[r2SCAN] aluminum impurity at the CSL Σ5 (210)[001] symmetric tilt boundary in fcc iridium, solute swapped for an Ir atom 2.8 Å from the plane of the boundary, one per 0.83 nm² of boundary area (remark: this method missed its lab check): E_seg vs. substitutional solute in bulk Ir (E_seg < 0: segregation favored) = -0.16 eV